Relaxed structures from a DFT study of these cases:
- MoF6 adsorbed on 4H-SiC(0001), with one H on each top Si atom
- the reaction Si-H* + MoF6 → Si-F* + MoHF5 on 4H-SiC(0001), with one H on each top Si atom
- the reaction Si-H* + MoF6 → Si-MoF5* + HF on 4H-SiC(0001), with one H on each top Si atom

They can include metastable forms and reference structures, such as a clean host or a free molecule. Learned potentials proposed many of the starting structures, and made any amorphous part.

A slab (C48F6H24MoSi48), relaxed in r2SCAN+rVV10 with the first 36 atoms held:
127
Lattice="10.6518 0 0 -5.3259 9.2248 0 0 0 30" pbc="T T F"
H 0 0 6
H 5.326 0 6
H 2.663 1.537 6
H 7.989 1.537 6
H 0 3.075 6
H 5.326 3.075 6
H -2.663 4.612 6
H 2.663 4.612 6
H 0 6.15 6
H 5.326 6.15 6
H -2.663 7.687 6
H 2.663 7.687 6
C 0 0 7.098
C 5.326 0 7.098
C 2.663 1.537 7.098
C 7.989 1.537 7.098
C 0 3.075 7.098
C 5.326 3.075 7.098
C -2.663 4.612 7.098
C 2.663 4.612 7.098
C 0 6.15 7.098
C 5.326 6.15 7.098
C -2.663 7.687 7.098
C 2.663 7.687 7.098
Si 3.551 0 7.729
Si 8.876 0 7.729
Si 0.888 1.537 7.729
Si 6.214 1.537 7.729
Si -1.775 3.075 7.729
Si 3.551 3.075 7.729
Si 0.888 4.612 7.729
Si 6.214 4.612 7.729
Si -1.775 6.15 7.729
Si 3.551 6.15 7.729
Si -4.438 7.687 7.729
Si 0.888 7.687 7.729
C 3.551 0 9.617
C 8.877 0 9.617
C 0.888 1.537 9.617
C 6.214 1.537 9.617
C -1.775 3.075 9.617
C 3.551 3.075 9.617
C 0.888 4.612 9.617
C 6.214 4.612 9.617
C -1.775 6.15 9.617
C 3.551 6.15 9.617
C -4.438 7.687 9.617
C 0.888 7.687 9.617
Si 0 0 10.246
Si 5.326 0 10.246
Si 2.663 1.537 10.246
Si 7.989 1.537 10.246
Si 0 3.075 10.246
Si 5.326 3.075 10.246
Si -2.663 4.612 10.246
Si 2.663 4.612 10.246
Si 0 6.149 10.246
Si 5.326 6.15 10.246
Si -2.663 7.687 10.246
Si 2.663 7.687 10.246
C 0 0 12.129
C 5.326 0 12.129
C 2.663 1.537 12.129
C 7.989 1.537 12.129
C 0 3.075 12.129
C 5.326 3.075 12.129
C -2.663 4.612 12.129
C 2.663 4.612 12.129
C 0 6.149 12.129
C 5.326 6.15 12.129
C -2.663 7.687 12.129
C 2.663 7.687 12.129
Si 1.775 0 12.764
Si 7.102 -0.001 12.764
Si -0.887 1.537 12.764
Si 4.438 1.537 12.764
Si 1.775 3.075 12.764
Si 7.102 3.075 12.764
Si -0.887 4.612 12.765
Si 4.438 4.612 12.764
Si -3.55 6.149 12.765
Si 1.775 6.149 12.764
Si -0.888 7.686 12.763
Si 4.439 7.687 12.764
C 1.775 -0.001 14.656
C 7.102 -0.001 14.656
C -0.887 1.537 14.656
C 4.438 1.537 14.656
C 1.775 3.074 14.656
C 7.102 3.075 14.656
C -0.888 4.612 14.657
C 4.438 4.612 14.656
C -3.55 6.149 14.657
C 1.775 6.149 14.656
C -0.888 7.686 14.654
C 4.438 7.687 14.656
Si 0 -0.001 15.273
Si 2.663 1.537 15.275
Si 7.989 1.537 15.271
Si 0 3.074 15.274
Si 5.326 3.075 15.271
Si -2.663 4.612 15.275
Si 2.663 4.612 15.274
Si 0 6.15 15.273
Si 5.326 6.149 15.273
Si -2.663 7.687 15.273
Si 2.663 7.686 15.275
Si -0.001 9.223 15.269
H 10.651 0 16.764
H 2.662 1.537 16.764
H 7.992 1.537 16.761
H 0 3.074 16.764
H 5.327 3.079 16.761
H 2.664 4.611 16.764
H 7.988 4.611 16.765
H 5.326 6.149 16.764
H 0 6.151 16.764
H -2.66 7.688 16.764
H 2.664 7.686 16.764
H -0.004 9.217 16.758
F 6.903 0.136 18.868
F 4.682 1.484 18.863
F 6.956 2.715 19.009
Mo 6.139 1.386 19.97
F 5.32 0.05 20.915
F 7.588 1.289 21.084
F 5.387 2.64 21.069

A slab (C48F6H24MoSi48), relaxed in r2SCAN+rVV10 with the first 36 atoms held:
127
Lattice="10.6518 0 0 -5.3259 9.2248 0 0 0 30" pbc="T T F"
H 0 0 6
H 5.326 0 6
H 2.663 1.537 6
H 7.989 1.537 6
H 0 3.075 6
H 5.326 3.075 6
H -2.663 4.612 6
H 2.663 4.612 6
H 0 6.15 6
H 5.326 6.15 6
H -2.663 7.687 6
H 2.663 7.687 6
C 0 0 7.098
C 5.326 0 7.098
C 2.663 1.537 7.098
C 7.989 1.537 7.098
C 0 3.075 7.098
C 5.326 3.075 7.098
C -2.663 4.612 7.098
C 2.663 4.612 7.098
C 0 6.15 7.098
C 5.326 6.15 7.098
C -2.663 7.687 7.098
C 2.663 7.687 7.098
Si 3.551 0 7.729
Si 8.876 0 7.729
Si 0.888 1.537 7.729
Si 6.214 1.537 7.729
Si -1.775 3.075 7.729
Si 3.551 3.075 7.729
Si 0.888 4.612 7.729
Si 6.214 4.612 7.729
Si -1.775 6.15 7.729
Si 3.551 6.15 7.729
Si -4.438 7.687 7.729
Si 0.888 7.687 7.729
C 3.551 0 9.617
C 8.877 0 9.617
C 0.888 1.537 9.617
C 6.214 1.537 9.617
C -1.775 3.075 9.617
C 3.551 3.075 9.617
C 0.888 4.612 9.616
C 6.214 4.612 9.617
C -1.775 6.149 9.617
C 3.551 6.149 9.617
C -4.438 7.687 9.617
C 0.888 7.687 9.617
Si 0 0 10.246
Si 5.326 0 10.246
Si 2.664 1.537 10.246
Si 7.989 1.537 10.246
Si 0 3.075 10.246
Si 5.326 3.074 10.246
Si -2.663 4.612 10.246
Si 2.663 4.612 10.246
Si 0.001 6.149 10.246
Si 5.326 6.149 10.246
Si -2.663 7.687 10.246
Si 2.663 7.687 10.246
C 0 -0.001 12.129
C 5.327 -0.001 12.129
C 2.664 1.537 12.129
C 7.989 1.537 12.129
C 0 3.075 12.129
C 5.327 3.074 12.129
C -2.662 4.612 12.129
C 2.663 4.612 12.128
C 0 6.149 12.129
C 5.327 6.149 12.129
C -2.662 7.687 12.129
C 2.664 7.687 12.129
Si 1.776 -0.001 12.764
Si 7.102 0 12.765
Si -0.887 1.537 12.764
Si 4.439 1.537 12.764
Si 1.775 3.074 12.764
Si 7.102 3.074 12.765
Si -0.887 4.612 12.765
Si 4.438 4.612 12.763
Si -3.549 6.149 12.763
Si 1.776 6.149 12.764
Si -0.887 7.687 12.764
Si 4.439 7.686 12.764
C 7.102 -0.001 14.656
C -0.888 1.537 14.656
C 4.438 1.538 14.656
C 1.776 3.074 14.655
C 7.102 3.075 14.657
C -0.887 4.612 14.657
C 4.438 4.611 14.654
C -3.549 6.149 14.654
C 1.776 6.149 14.655
C -0.887 7.687 14.656
C 4.439 7.686 14.656
C -3.55 9.223 14.656
Si 0 0 15.271
Si 5.327 0 15.273
Si 2.663 1.537 15.273
Si 7.989 1.537 15.275
Si 0.001 3.074 15.273
Si 5.326 3.075 15.274
Si -2.662 4.613 15.274
Si 2.663 4.611 15.274
Si 0.001 6.15 15.274
Si 5.328 6.147 15.268
Si -2.662 7.687 15.274
Si 2.663 7.686 15.272
H -0.001 0.004 16.761
H 5.327 0 16.764
H 2.661 1.536 16.763
H 7.99 1.536 16.765
H 0.001 3.073 16.764
H 5.326 3.077 16.764
H -2.664 4.615 16.765
H 2.663 4.611 16.764
H 5.333 6.141 16.756
H 0.002 6.15 16.764
H -2.66 7.686 16.763
H 2.661 7.687 16.762
F 6.004 7.63 18.832
F 3.795 6.261 18.869
F 3.729 8.839 19.041
Mo 4.572 7.503 19.969
F 5.425 6.16 20.873
F 3.149 7.378 21.112
F 5.34 8.747 21.069

A slab (C48F6H24MoSi48), relaxed in r2SCAN+rVV10 with the first 36 atoms held:
127
Lattice="10.6518 0 0 -5.3259 9.2248 0 0 0 30" pbc="T T F"
H 0 0 6
H 5.326 0 6
H 2.663 1.537 6
H 7.989 1.537 6
H 0 3.075 6
H 5.326 3.075 6
H -2.663 4.612 6
H 2.663 4.612 6
H 0 6.15 6
H 5.326 6.15 6
H -2.663 7.687 6
H 2.663 7.687 6
C 0 0 7.098
C 5.326 0 7.098
C 2.663 1.537 7.098
C 7.989 1.537 7.098
C 0 3.075 7.098
C 5.326 3.075 7.098
C -2.663 4.612 7.098
C 2.663 4.612 7.098
C 0 6.15 7.098
C 5.326 6.15 7.098
C -2.663 7.687 7.098
C 2.663 7.687 7.098
Si 3.551 0 7.729
Si 8.876 0 7.729
Si 0.888 1.537 7.729
Si 6.214 1.537 7.729
Si -1.775 3.075 7.729
Si 3.551 3.075 7.729
Si 0.888 4.612 7.729
Si 6.214 4.612 7.729
Si -1.775 6.15 7.729
Si 3.551 6.15 7.729
Si -4.438 7.687 7.729
Si 0.888 7.687 7.729
C 3.55 0 9.617
C 8.876 0 9.617
C 0.888 1.537 9.617
C 6.213 1.537 9.617
C -1.776 3.075 9.617
C 3.55 3.075 9.616
C 0.888 4.612 9.617
C 6.213 4.612 9.617
C -1.775 6.15 9.617
C 3.551 6.15 9.617
C -4.438 7.687 9.617
C 0.888 7.687 9.617
Si 0 0 10.246
Si 5.326 0 10.246
Si 2.663 1.537 10.246
Si 7.989 1.537 10.246
Si 0 3.075 10.246
Si 5.325 3.075 10.246
Si -2.663 4.612 10.246
Si 2.663 4.612 10.246
Si 0 6.15 10.246
Si 5.326 6.15 10.246
Si -2.663 7.687 10.247
Si 2.663 7.687 10.246
C 0 0 12.129
C 5.325 0 12.129
C 2.662 1.537 12.129
C 7.988 1.537 12.129
C -0.001 3.075 12.129
C 5.325 3.075 12.129
C -2.664 4.612 12.129
C 2.662 4.612 12.129
C -0.001 6.149 12.129
C 5.326 6.15 12.129
C -2.664 7.687 12.13
C 2.663 7.686 12.129
Si 1.775 0 12.764
Si 7.101 -0.001 12.763
Si -0.888 1.537 12.763
Si 4.438 1.537 12.764
Si 1.775 3.075 12.764
Si 7.1 3.075 12.763
Si -0.889 4.612 12.764
Si 4.437 4.612 12.764
Si -3.551 6.15 12.765
Si 1.775 6.149 12.765
Si -0.888 7.687 12.765
Si 4.438 7.687 12.764
C 1.775 0 14.656
C -0.888 1.537 14.655
C 4.438 1.537 14.655
C 1.774 3.074 14.656
C 7.1 3.075 14.654
C -0.89 4.612 14.656
C 4.437 4.613 14.656
C 1.774 6.149 14.656
C 7.1 6.149 14.657
C -0.889 7.687 14.657
C 4.438 7.687 14.655
C 1.775 9.224 14.654
Si -0.001 0 15.273
Si 5.326 -0.001 15.272
Si 2.663 1.537 15.274
Si 7.987 1.537 15.269
Si -0.001 3.075 15.272
Si 5.325 3.075 15.272
Si 2.662 4.612 15.274
Si 7.987 4.611 15.276
Si -0.001 6.149 15.274
Si 5.325 6.15 15.274
Si -2.664 7.687 15.274
Si 2.662 7.687 15.274
H 5.328 0 16.763
H 2.669 1.537 16.762
H 7.981 1.536 16.758
H 0 3.076 16.762
H 5.326 3.075 16.762
H 2.661 4.612 16.764
H 7.984 4.609 16.766
H -0.001 6.148 16.764
H 5.324 6.151 16.764
H -2.664 7.687 16.764
H 2.663 7.686 16.763
H -5.325 9.224 16.763
F 8.961 0.263 18.907
F 8.873 2.865 18.899
F 0.493 1.632 19.024
Mo 9.594 1.59 20
F 8.025 1.566 20.942
F 10.292 0.322 21.12
F -0.4 2.897 21.1

A slab (C48F6H24MoSi48), relaxed in r2SCAN+rVV10 with the first 36 atoms held:
127
Lattice="10.6518 0 0 -5.3259 9.2248 0 0 0 30" pbc="T T F"
H 0 0 6
H 5.326 0 6
H 2.663 1.537 6
H 7.989 1.537 6
H 0 3.075 6
H 5.326 3.075 6
H -2.663 4.612 6
H 2.663 4.612 6
H 0 6.15 6
H 5.326 6.15 6
H -2.663 7.687 6
H 2.663 7.687 6
C 0 0 7.098
C 5.326 0 7.098
C 2.663 1.537 7.098
C 7.989 1.537 7.098
C 0 3.075 7.098
C 5.326 3.075 7.098
C -2.663 4.612 7.098
C 2.663 4.612 7.098
C 0 6.15 7.098
C 5.326 6.15 7.098
C -2.663 7.687 7.098
C 2.663 7.687 7.098
Si 3.551 0 7.729
Si 8.876 0 7.729
Si 0.888 1.537 7.729
Si 6.214 1.537 7.729
Si -1.775 3.075 7.729
Si 3.551 3.075 7.729
Si 0.888 4.612 7.729
Si 6.214 4.612 7.729
Si -1.775 6.15 7.729
Si 3.551 6.15 7.729
Si -4.438 7.687 7.729
Si 0.888 7.687 7.729
C 3.551 0 9.617
C 8.877 0 9.617
C 0.888 1.537 9.617
C 6.214 1.537 9.617
C -1.775 3.075 9.617
C 3.551 3.075 9.617
C 0.888 4.612 9.617
C 6.214 4.612 9.616
C -1.775 6.15 9.617
C 3.551 6.15 9.616
C -4.438 7.687 9.616
C 0.888 7.687 9.617
Si 0 0 10.246
Si 5.326 0 10.247
Si 2.663 1.537 10.246
Si 7.989 1.537 10.247
Si 0 3.075 10.246
Si 5.326 3.074 10.246
Si -2.663 4.612 10.246
Si 2.663 4.612 10.246
Si 0 6.149 10.246
Si 5.326 6.149 10.246
Si -2.663 7.687 10.246
Si 2.663 7.687 10.246
C 0 0 12.129
C 5.326 -0.001 12.13
C 2.663 1.537 12.129
C 7.989 1.537 12.13
C 0 3.075 12.13
C 5.326 3.074 12.129
C -2.662 4.612 12.129
C 2.663 4.612 12.129
C 0 6.149 12.13
C 5.326 6.149 12.129
C -2.662 7.687 12.129
C 2.663 7.687 12.129
Si 1.776 0 12.764
Si 7.102 0 12.765
Si -0.887 1.537 12.766
Si 4.439 1.537 12.765
Si 1.775 3.075 12.765
Si 7.102 3.075 12.765
Si -0.887 4.612 12.765
Si 4.438 4.611 12.763
Si -3.549 6.149 12.763
Si 1.776 6.15 12.764
Si -0.887 7.687 12.765
Si 4.438 7.687 12.763
C 1.775 -0.001 14.656
C 7.102 -0.001 14.657
C -0.887 1.537 14.657
C 4.439 1.538 14.657
C 1.776 3.075 14.657
C 7.102 3.075 14.657
C -0.887 4.612 14.657
C 4.438 4.611 14.654
C -3.549 6.149 14.654
C 1.775 6.149 14.656
C -0.887 7.687 14.657
C 4.438 7.687 14.655
Si 5.326 0 15.274
Si 2.663 1.537 15.274
Si 7.989 1.537 15.274
Si 0 3.075 15.274
Si 5.327 3.075 15.274
Si -2.663 4.612 15.274
Si 2.663 4.612 15.274
Si 0 6.15 15.274
Si 5.327 6.149 15.264
Si -2.663 7.687 15.274
Si 2.663 7.686 15.274
Si -5.325 9.224 15.274
H 5.326 0.001 16.764
H 2.662 1.537 16.764
H 7.988 1.538 16.765
H 0.001 3.075 16.765
H 5.327 3.078 16.764
H 2.665 4.614 16.764
H 7.986 4.614 16.765
H 0.001 6.15 16.765
H 5.329 6.148 16.75
H -2.666 7.686 16.764
H 2.665 7.684 16.764
H -5.324 9.221 16.764
F 4.53 4.868 18.99
F 6.792 6.125 19.026
F 4.572 7.459 18.957
Mo 5.273 6.166 20.05
F 5.971 4.875 21.141
F 3.752 6.207 21.066
F 6.015 7.463 21.104

A slab (C48F6H24MoSi48), relaxed in r2SCAN+rVV10 with the first 36 atoms held:
127
Lattice="10.6518 0 0 -5.3259 9.2248 0 0 0 30" pbc="T T F"
H 0 0 6
H 5.326 0 6
H 2.663 1.537 6
H 7.989 1.537 6
H 0 3.075 6
H 5.326 3.075 6
H -2.663 4.612 6
H 2.663 4.612 6
H 0 6.15 6
H 5.326 6.15 6
H -2.663 7.687 6
H 2.663 7.687 6
C 0 0 7.098
C 5.326 0 7.098
C 2.663 1.537 7.098
C 7.989 1.537 7.098
C 0 3.075 7.098
C 5.326 3.075 7.098
C -2.663 4.612 7.098
C 2.663 4.612 7.098
C 0 6.15 7.098
C 5.326 6.15 7.098
C -2.663 7.687 7.098
C 2.663 7.687 7.098
Si 3.551 0 7.729
Si 8.876 0 7.729
Si 0.888 1.537 7.729
Si 6.214 1.537 7.729
Si -1.775 3.075 7.729
Si 3.551 3.075 7.729
Si 0.888 4.612 7.729
Si 6.214 4.612 7.729
Si -1.775 6.15 7.729
Si 3.551 6.15 7.729
Si -4.438 7.687 7.729
Si 0.888 7.687 7.729
C 3.551 0 9.617
C 8.877 0 9.617
C 0.888 1.537 9.617
C 6.214 1.537 9.617
C -1.775 3.075 9.617
C 3.551 3.075 9.617
C 0.888 4.612 9.617
C 6.214 4.612 9.617
C -1.775 6.15 9.617
C 3.551 6.15 9.617
C -4.438 7.687 9.617
C 0.888 7.687 9.617
Si 0 0 10.246
Si 5.326 0 10.246
Si 2.663 1.537 10.246
Si 7.989 1.537 10.246
Si 0.001 3.075 10.246
Si 5.326 3.075 10.246
Si -2.663 4.612 10.246
Si 2.663 4.612 10.246
Si 0 6.15 10.246
Si 5.326 6.15 10.246
Si -2.663 7.687 10.246
Si 2.663 7.687 10.246
C 0 0 12.129
C 5.326 0 12.129
C 2.663 1.538 12.129
C 7.989 1.538 12.129
C 0 3.075 12.129
C 5.326 3.075 12.129
C -2.662 4.613 12.129
C 2.663 4.612 12.129
C 0 6.15 12.129
C 5.326 6.15 12.129
C -2.663 7.687 12.129
C 2.663 7.687 12.129
Si 1.776 0 12.764
Si 7.101 0 12.764
Si -0.887 1.538 12.764
Si 4.439 1.537 12.765
Si 1.776 3.075 12.765
Si 7.101 3.075 12.764
Si -0.887 4.612 12.765
Si 4.439 4.612 12.765
Si 1.775 6.149 12.763
Si -3.55 6.15 12.765
Si -0.887 7.687 12.765
Si 4.439 7.687 12.764
C 1.776 0 14.655
C 7.101 0 14.656
C -0.887 1.538 14.655
C 4.439 1.538 14.656
C 1.776 3.075 14.657
C 7.101 3.075 14.655
C -0.887 4.612 14.657
C 4.439 4.612 14.657
C -3.55 6.15 14.656
C 1.775 6.149 14.654
C -0.887 7.687 14.657
C 4.439 7.687 14.656
Si 0.001 0.001 15.271
Si 5.326 0 15.275
Si 2.663 1.537 15.274
Si 7.99 1.538 15.271
Si 0 3.075 15.275
Si 5.327 3.075 15.274
Si -2.663 4.612 15.274
Si 2.664 4.613 15.273
Si 5.327 6.15 15.275
Si 0.001 6.15 15.273
Si -2.663 7.687 15.274
Si 2.663 7.686 15.268
H 0.005 0.004 16.76
H 5.326 0.001 16.765
H 2.663 1.536 16.764
H 7.989 1.542 16.76
H 0 3.074 16.765
H 5.328 3.074 16.764
H -2.663 4.611 16.764
H 2.663 4.617 16.764
H 0.005 6.151 16.764
H 5.327 6.15 16.765
H -2.664 7.688 16.764
H 2.658 7.678 16.757
F 4.273 7.872 18.819
F 2.012 9.154 18.823
F 9.567 1.226 18.979
Mo 3.47 9.087 19.931
F 2.694 7.712 20.856
F 8.002 1.075 21.046
F 4.923 9.03 21.041

A slab (C48FH23Si48), relaxed in r2SCAN+rVV10 with the first 36 atoms held:
120
Lattice="10.6518 0 0 -5.3259 9.2248 0 0 0 30" pbc="T T F"
H 0 0 6
H 5.326 0 6
H 2.663 1.537 6
H 7.989 1.537 6
H 0 3.075 6
H 5.326 3.075 6
H -2.663 4.612 6
H 2.663 4.612 6
H 0 6.15 6
H 5.326 6.15 6
H -2.663 7.687 6
H 2.663 7.687 6
C 0 0 7.098
C 5.326 0 7.098
C 2.663 1.537 7.098
C 7.989 1.537 7.098
C 0 3.075 7.098
C 5.326 3.075 7.098
C -2.663 4.612 7.098
C 2.663 4.612 7.098
C 0 6.15 7.098
C 5.326 6.15 7.098
C -2.663 7.687 7.098
C 2.663 7.687 7.098
Si 3.551 0 7.729
Si 8.877 0 7.729
Si 0.888 1.537 7.729
Si 6.214 1.537 7.729
Si -1.775 3.075 7.729
Si 3.551 3.075 7.729
Si 0.888 4.612 7.729
Si 6.213 4.612 7.729
Si -1.775 6.15 7.729
Si 3.551 6.15 7.729
Si -4.438 7.687 7.729
Si 0.888 7.687 7.729
C 3.551 0 9.616
C 8.876 0 9.616
C 0.888 1.537 9.616
C 6.214 1.538 9.616
C -1.775 3.075 9.616
C 3.551 3.075 9.616
C 0.888 4.612 9.616
C 6.214 4.612 9.617
C -1.775 6.15 9.616
C 3.551 6.15 9.617
C -4.438 7.687 9.617
C 0.888 7.687 9.616
Si 0 0 10.245
Si 5.326 0 10.246
Si 2.663 1.537 10.246
Si 7.989 1.538 10.246
Si 0 3.075 10.246
Si 5.326 3.075 10.246
Si -2.663 4.612 10.245
Si 2.663 4.612 10.246
Si 0 6.15 10.246
Si 5.326 6.15 10.245
Si -2.663 7.687 10.246
Si 2.663 7.688 10.246
C 0 0 12.129
C 5.326 0 12.129
C 2.663 1.537 12.128
C 7.989 1.538 12.129
C 0 3.075 12.129
C 5.326 3.075 12.129
C -2.662 4.612 12.129
C 2.663 4.612 12.129
C 0.001 6.15 12.128
C 5.326 6.15 12.13
C -2.662 7.687 12.129
C 2.663 7.688 12.129
Si 1.775 0 12.765
Si 7.101 0 12.764
Si -0.888 1.538 12.764
Si 4.438 1.537 12.764
Si 1.775 3.074 12.763
Si 7.101 3.075 12.765
Si -0.887 4.612 12.764
Si 4.437 4.61 12.763
Si -3.548 6.149 12.763
Si 1.775 6.15 12.765
Si -0.887 7.687 12.764
Si 4.437 7.689 12.763
C 1.775 0 14.656
C 7.102 0 14.655
C -0.888 1.537 14.655
C 4.438 1.538 14.654
C 1.776 3.075 14.654
C 7.102 3.075 14.656
C -0.888 4.613 14.655
C 4.44 4.615 14.659
C 1.775 6.15 14.656
C 7.098 6.15 14.659
C -0.888 7.687 14.655
C 4.44 7.684 14.659
Si 5.326 6.149 15.234
Si 0.001 0.002 15.276
Si 5.326 0 15.272
Si 2.663 1.538 15.273
Si 7.989 1.537 15.274
Si 0 3.075 15.272
Si 5.327 3.073 15.276
Si -2.662 4.61 15.277
Si 2.66 4.612 15.276
Si -0.001 6.15 15.274
Si -2.662 7.69 15.277
Si 2.66 7.687 15.277
H -0.001 0.01 16.764
H 5.326 0.001 16.762
H 2.663 1.539 16.763
H 7.989 1.536 16.763
H 0.001 3.075 16.762
H 5.325 3.063 16.765
H -2.652 4.608 16.765
H 2.653 4.606 16.764
H -0.002 6.15 16.763
F 5.327 6.15 16.838
H -2.652 7.692 16.765
H 2.654 7.694 16.765

A slab (C48F5H23MoSi48), relaxed in r2SCAN+rVV10 with the first 36 atoms held:
125
Lattice="10.6518 0 0 -5.3259 9.2248 0 0 0 30" pbc="T T F"
H 0 0 6
H 5.326 0 6
H 2.663 1.537 6
H 7.989 1.537 6
H 0 3.075 6
H 5.326 3.075 6
H -2.663 4.612 6
H 2.663 4.612 6
H 0 6.15 6
H 5.326 6.15 6
H -2.663 7.687 6
H 2.663 7.687 6
C 0 0 7.098
C 5.326 0 7.098
C 2.663 1.537 7.098
C 7.989 1.537 7.098
C 0 3.075 7.098
C 5.326 3.075 7.098
C -2.663 4.612 7.098
C 2.663 4.612 7.098
C 0 6.15 7.098
C 5.326 6.15 7.098
C -2.663 7.687 7.098
C 2.663 7.687 7.098
Si 3.551 0 7.729
Si 8.877 0 7.729
Si 0.888 1.537 7.729
Si 6.214 1.537 7.729
Si -1.775 3.075 7.729
Si 3.551 3.075 7.729
Si 0.888 4.612 7.729
Si 6.213 4.612 7.729
Si -1.775 6.15 7.729
Si 3.551 6.15 7.729
Si -4.438 7.687 7.729
Si 0.888 7.687 7.729
C 8.876 0.002 9.617
C 0.885 1.534 9.612
C 6.211 1.54 9.615
C -1.776 3.079 9.615
C 3.551 3.074 9.618
C 0.893 4.613 9.615
C 6.212 4.615 9.62
C -1.775 6.149 9.618
C 3.554 6.15 9.621
C 0.892 7.687 9.612
C 6.212 7.685 9.621
C -1.778 9.221 9.615
Si 2.659 1.535 10.24
Si 7.986 1.542 10.242
Si 0.002 3.074 10.237
Si 0.004 6.151 10.239
Si -2.665 7.684 10.25
Si 2.666 7.688 10.247
Si 0 9.223 10.236
Si 5.324 9.222 10.248
Si 5.325 3.079 10.251
Si 2.668 4.612 10.251
Si 7.986 4.615 10.25
Si 5.326 6.149 10.258
C 2.656 1.534 12.116
C 7.985 1.545 12.12
C 0.005 3.074 12.111
C 5.325 3.079 12.139
C 2.671 4.613 12.14
C 7.986 4.615 12.139
C 0.006 6.152 12.115
C -2.667 7.682 12.139
C 2.667 7.688 12.133
C -0.001 9.221 12.108
C 5.323 9.221 12.134
C 5.327 6.149 12.155
Si 7.098 0.007 12.747
Si -0.891 1.544 12.747
Si 4.432 1.528 12.739
Si -0.878 4.613 12.741
Si 1.773 -0.001 12.766
Si 1.777 3.072 12.758
Si 7.1 3.076 12.779
Si 4.442 4.613 12.795
Si 7.1 6.148 12.792
Si 1.776 6.15 12.764
Si -0.884 7.685 12.753
Si 4.438 7.687 12.784
C 7.093 0.014 14.623
C 4.424 1.516 14.601
C -0.895 1.553 14.623
C 1.779 3.071 14.647
C -0.865 4.613 14.607
C -0.882 7.683 14.639
C 7.098 3.078 14.684
C 4.444 4.608 14.726
C -3.545 6.145 14.719
C 1.778 6.152 14.653
C 4.432 7.696 14.706
C -3.556 9.223 14.658
Si 5.322 0.002 15.246
Si -0.007 0.041 15.271
Si 2.668 1.534 15.26
Si 7.991 1.534 15.267
Si 5.309 3.016 15.284
Si 0 3.079 15.25
Si -2.609 4.598 15.284
Si 2.645 4.609 15.288
Si 0 6.145 15.258
Si 5.326 6.163 15.327
Si -2.643 7.702 15.283
Si 2.628 7.709 15.27
H 5.319 0.018 16.735
H -0.042 0.17 16.74
H 2.696 1.538 16.749
H 5.185 2.767 16.735
H -0.016 3.086 16.739
H -2.365 4.594 16.741
H -0.016 6.13 16.747
H 2.516 7.784 16.739
H 8.013 1.498 16.755
H 2.607 4.596 16.777
H -2.588 7.72 16.768
F 6.194 4.539 17.347
Mo 5.484 6.066 18.144
F 3.765 6.728 18.138
F 5.897 7.859 18.125
F 7.092 6.013 19.044
F 4.689 4.81 19.227

A slab (C48F5H23MoSi48), relaxed in r2SCAN+rVV10 with the first 36 atoms held:
125
Lattice="10.6518 0 0 -5.3259 9.2248 0 0 0 30" pbc="T T F"
H 0 0 6
H 5.326 0 6
H 2.663 1.537 6
H 7.989 1.537 6
H 0 3.075 6
H 5.326 3.075 6
H -2.663 4.612 6
H 2.663 4.612 6
H 0 6.15 6
H 5.326 6.15 6
H -2.663 7.687 6
H 2.663 7.687 6
C 0 0 7.098
C 5.326 0 7.098
C 2.663 1.537 7.098
C 7.989 1.537 7.098
C 0 3.075 7.098
C 5.326 3.075 7.098
C -2.663 4.612 7.098
C 2.663 4.612 7.098
C 0 6.15 7.098
C 5.326 6.15 7.098
C -2.663 7.687 7.098
C 2.663 7.687 7.098
Si 3.551 0 7.729
Si 8.876 0 7.729
Si 0.888 1.537 7.729
Si 6.214 1.537 7.729
Si -1.775 3.075 7.729
Si 3.551 3.075 7.729
Si 0.888 4.612 7.729
Si 6.214 4.612 7.729
Si -1.775 6.15 7.729
Si 3.551 6.15 7.729
Si -4.438 7.687 7.729
Si 0.888 7.687 7.729
C 8.877 0.001 9.618
C 0.885 1.534 9.616
C 6.212 1.541 9.612
C -1.778 3.078 9.615
C 3.55 3.073 9.617
C 0.892 4.612 9.612
C 6.212 4.615 9.621
C 3.554 6.15 9.621
C -1.775 6.15 9.618
C 0.893 7.687 9.615
C 6.213 7.685 9.62
C -1.776 9.221 9.616
Si 5.329 0.001 10.237
Si 2.661 1.532 10.242
Si 7.985 1.54 10.24
Si 0 3.077 10.237
Si 5.324 3.078 10.248
Si 2.667 4.612 10.248
Si 0.004 6.148 10.239
Si -2.665 4.616 10.25
Si 5.326 6.15 10.258
Si -2.666 7.685 10.251
Si 2.668 7.687 10.251
Si 5.326 9.221 10.251
C 5.331 0.001 12.11
C 2.659 1.53 12.12
C 7.983 1.541 12.116
C -0.001 3.079 12.11
C 5.323 3.078 12.134
C -2.667 4.618 12.139
C 2.668 4.611 12.134
C 0.007 6.146 12.115
C -2.666 7.684 12.14
C 2.671 7.687 12.14
C 5.325 9.221 12.14
C 5.327 6.15 12.156
Si -0.893 1.546 12.741
Si 4.435 1.531 12.748
Si 1.772 3.068 12.748
Si -0.877 7.686 12.74
Si 7.102 0.003 12.757
Si 7.1 3.075 12.765
Si -0.885 4.614 12.755
Si 4.438 4.612 12.784
Si 1.777 6.149 12.765
Si -3.552 6.152 12.793
Si 4.442 7.687 12.794
Si -3.551 9.223 12.78
C 7.104 0.005 14.645
C 4.431 1.522 14.624
C 9.751 1.558 14.604
C 1.766 3.06 14.623
C -0.883 4.617 14.642
C -0.863 7.686 14.604
C 7.097 3.076 14.656
C 4.433 4.603 14.706
C 1.779 6.147 14.655
C -3.546 6.156 14.722
C 4.443 7.693 14.724
C -3.553 9.221 14.685
Si -0.004 3.073 15.248
Si 0 9.22 15.249
Si -0.016 0.057 15.285
Si 2.665 1.541 15.267
Si 7.994 1.54 15.26
Si 5.322 3.034 15.271
Si -2.647 4.598 15.286
Si 2.629 4.588 15.271
Si 5.322 6.139 15.327
Si 0.001 6.156 15.259
Si -2.606 7.701 15.284
Si 2.644 7.692 15.287
H -0.141 0.293 16.738
H 8.02 1.535 16.749
H 5.297 2.903 16.74
H -0.005 3.06 16.736
H 2.524 4.505 16.739
H -0.017 6.174 16.748
H -2.344 7.709 16.738
H -0.018 9.209 16.738
H 2.686 1.578 16.755
H -2.602 4.576 16.772
H 2.604 7.715 16.775
F -4.414 7.743 17.336
F 5.787 4.473 18.135
F 3.684 5.661 18.138
Mo 5.419 6.276 18.144
F 6.978 6.288 19.125
F 4.633 7.605 19.148
